DFT results

When triclinic MnKH2Cl8 [P-1, no. 2] is calculated with r²SCAN+U+rVV10, the hole effective mass parallel to the layers is 6.3 mₑ, the valence-band density-of-states effective mass is 6.8 mₑ, the NV (300 K) is 4.4e+20 cm⁻³, the valence-band separation Ev1 − Ev2 within the VBM spin channel is 0.02 eV and the absolute energy difference between the majority- and minority-spin VBMs is 0.02 eV.